Simulation summary

With r2SCAN meta-GGA, we obtain for TaV$_{2}$ (P6$_{3}$/mmc, no. 194) a Ta 5d electron count per atom (filled states) of 4.0, a normalized first moment of the occupied Ta 5d projected density of states about E$_{F}$ of -1.51 eV, a V 3d electron count per atom (filled states) of 4.0 and a normalized first moment of the occupied V 3d projected density of states about E$_{F}$ of -1.28 eV.

Calculations on Cs$_{3}$RbNa$_{2}$As$_{2}$ (P3m1, no. 156) with r²SCAN+rVV10 yield an As 4p electron count per atom (filled states) of 4.7 and a DOS-weighted average of E − E$_{VBM}$ over occupied As 4p states of -0.38 eV.

Calculations on Y3Rh6Si5 (Pmmn) with r2SCAN meta-GGA yield an Y 4d electron count per atom (filled states) of 2.1, a normalized first moment of the occupied Y 4d projected density of states about E$_{F}$ of -2.83 eV, a Rh 4d electron count per atom (filled states) of 8.4, a normalized first moment of the occupied Rh 4d projected density of states about E$_{F}$ of -3.18 eV, a Si 3p electron count per atom (filled states) of 2.8 and a normalized first moment of the occupied Si 3p projected density of states about E$_{F}$ of -3.68 eV.

With r2SCAN meta-GGA, we obtain for Sr$_{2}$Mn$_{2}$O$_{4}$Se (Pnma, no. 62) a Mn 3d electron count per atom (filled states) of 5.0, a DOS-weighted average of E − E$_{VBM}$ over occupied Mn 3d states of -3.25 eV, an O 2p electron count per atom (filled states) of 5.1, a DOS-weighted average of E − E$_{VBM}$ over occupied O 2p states of -3.87 eV, a Se 4p electron count per atom (filled states) of 5.2 and a DOS-weighted average of E − E$_{VBM}$ over occupied Se 4p states of -1.89 eV.

Calculations on Zr4NbAl3 (C2/m) with r2SCAN meta-GGA yield a Zr 4d electron count per atom (filled states) of 3.1, a normalized first moment of the occupied Zr 4d projected density of states about E$_{F}$ of -1.48 eV, a Nb 4d electron count per atom (filled states) of 4.3, a normalized first moment of the occupied Nb 4d projected density of states about E$_{F}$ of -1.39 eV, an Al 3p electron count per atom (filled states) of 2.3 and a normalized first moment of the occupied Al 3p projected density of states about E$_{F}$ of -2.02 eV.

Calculations on Hg2BeTe3 (Cmc21) with r²SCAN+rVV10 yield a Hg 5d electron count per atom (filled states) of 10, a DOS-weighted average of E − E$_{VBM}$ over occupied Hg 5d states of -7.05 eV, a Te 5s electron count per atom (filled states) of 1.7, a DOS-weighted average of E − E$_{VBM}$ over occupied Te 5s states of -11.38 eV, a Te 5p electron count per atom (filled states) of 4.6 and a DOS-weighted average of E − E$_{VBM}$ over occupied Te 5p states of -2.61 eV.

With r2SCAN meta-GGA, we obtain for MnCo$_{2}$Ru (P4/mmm, no. 123) a Mn 3d electron count per atom (filled states) of 5.5, a normalized first moment of the occupied Mn 3d projected density of states about E$_{F}$ of -3.56 eV, a Co 3d electron count per atom (filled states) of 7.7, a normalized first moment of the occupied Co 3d projected density of states about E$_{F}$ of -2.99 eV, a Ru 4d electron count per atom (filled states) of 7.5 and a normalized first moment of the occupied Ru 4d projected density of states about E$_{F}$ of -3.16 eV.

Calculations on K$_{6}$Au$_{2}$I$_{3}$Cl (C2/m, no. 12) with r²SCAN+rVV10 yield a Cl 3p electron count per atom (filled states) of 5.8 and a DOS-weighted average of E − E$_{VBM}$ over occupied Cl 3p states of -1.99 eV.

Calculations on Sr2Ag3InGe4 (P-4m2) with r2SCAN meta-GGA yield a Ge 4s electron count per atom (filled states) of 1.6, a normalized first moment of the occupied Ge 4s projected density of states about E$_{F}$ of -8.33 eV, a Ge 4p electron count per atom (filled states) of 3.3 and a normalized first moment of the occupied Ge 4p projected density of states about E$_{F}$ of -2.67 eV.

Calculations on Zr$_{3}$Cu$_{6}$Ga$_{5}$ (Immm, no. 71) with r2SCAN meta-GGA yield a Zr 4d electron count per atom (filled states) of 3.1, a normalized first moment of the occupied Zr 4d projected density of states about E$_{F}$ of -2.14 eV, a Cu 3d electron count per atom (filled states) of 9.7, a normalized first moment of the occupied Cu 3d projected density of states about E$_{F}$ of -3.43 eV, a Ga 4s electron count per atom (filled states) of 1.2 and a normalized first moment of the occupied Ga 4s projected density of states about E$_{F}$ of -7.15 eV.

With r²SCAN+rVV10, we obtain for Ba$_{2}$PtGe (R3m, no. 160) a Ba 5p electron count per atom (filled states) of 6.0, a normalized first moment of the occupied Ba 5p projected density of states about E$_{F}$ of -13.98 eV, a Pt 5d electron count per atom (filled states) of 9.2, a normalized first moment of the occupied Pt 5d projected density of states about E$_{F}$ of -3.15 eV, a Ge 4s electron count per atom (filled states) of 1.7 and a normalized first moment of the occupied Ge 4s projected density of states about E$_{F}$ of -8.25 eV.

Calculations on double perovskite Sm$_{2}$MgIrO$_{6}$ with r2SCAN meta-GGA yield a Sm 5d electron count per atom (filled states) of 1.2, a DOS-weighted average of E − E$_{VBM}$ over occupied Sm 5d states of -4.32 eV, an Ir 5d electron count per atom (filled states) of 6.7, a DOS-weighted average of E − E$_{VBM}$ over occupied Ir 5d states of -3.51 eV, an O 2p electron count per atom (filled states) of 5.0 and a DOS-weighted average of E − E$_{VBM}$ over occupied O 2p states of -3.84 eV.

Calculations on Cs$_{2}$KSnF$_{8}$ (P2/m, no. 10) with r2SCAN meta-GGA yield a Sn 5p electron count per atom (filled states) of 0.7, a DOS-weighted average of E − E$_{VBM}$ over occupied Sn 5p states of -2.63 eV, a F 2p electron count per atom (filled states) of 5.6 and a DOS-weighted average of E − E$_{VBM}$ over occupied F 2p states of -1.13 eV.

Calculations on VRh$_{2}$Zn (P4/mmm, no. 123) with r2SCAN meta-GGA yield a V 3d electron count per atom (filled states) of 3.7, a normalized first moment of the occupied V 3d projected density of states about E$_{F}$ of -2.68 eV, a Rh 4d electron count per atom (filled states) of 8.5, a normalized first moment of the occupied Rh 4d projected density of states about E$_{F}$ of -3.14 eV, a Zn 3d electron count per atom (filled states) of 10 and a normalized first moment of the occupied Zn 3d projected density of states about E$_{F}$ of -7.38 eV.

With r²SCAN+rVV10, we obtain for C$_{28}$H$_{20}$N$_{6}$ (P-1, no. 2) a C 2p electron count per atom (filled states) of 2.7, a DOS-weighted average of E − E$_{VBM}$ over occupied C 2p states of -4.67 eV, a H 1s electron count per atom (filled states) of 0.7, a DOS-weighted average of E − E$_{VBM}$ over occupied H 1s states of -5.26 eV, a N 2p electron count per atom (filled states) of 3.5 and a DOS-weighted average of E − E$_{VBM}$ over occupied N 2p states of -3.37 eV.

With r2SCAN meta-GGA, we obtain for FePt$_{3}$Cu$_{2}$ (Cmmm, no. 65) a Fe 3d electron count per atom (filled states) of 6.4, a normalized first moment of the occupied Fe 3d projected density of states about E$_{F}$ of -4.11 eV, a Pt 5d electron count per atom (filled states) of 9.1, a normalized first moment of the occupied Pt 5d projected density of states about E$_{F}$ of -3.42 eV, a Cu 3d electron count per atom (filled states) of 9.7 and a normalized first moment of the occupied Cu 3d projected density of states about E$_{F}$ of -2.43 eV.